Computed values

Compound	Symmetry	Functional	Shear modulus (Hill average) [GPa]	Young's modulus (Hill average) [GPa]	Elastic constant C11 [GPa]	Elastic constant C12 [GPa]	Elastic constant C13 [GPa]	Elastic constant C33 [GPa]
CaLaPd	I4mm, no. 107	MACE-MPA-0 (machine-learned potential)	14.27	37.12	63.45	19.28	19.29	42.23
AgAlGeS<sub>4</sub>	I-4, no. 82	PET-OMAD-S (machine-learned potential)	19.07	49.22	54.81	21.69	36.44	62.85